hybrid DFT (HSE06) gives Ga5P3Se3 [Pm, no. 6] a calculated largest energy gap near the Fermi level of 1.593 eV and a calculated highest occupied to lowest unoccupied eigenvalue gap of 1.593 eV.